DFT results

We ran rVV10 on Sr2TeBr2 in R-3m (+2.25% [0001] uniaxial strain) (remark: without LO-TO splitting) and found that its ω_max(Γ) is 157 cm⁻¹.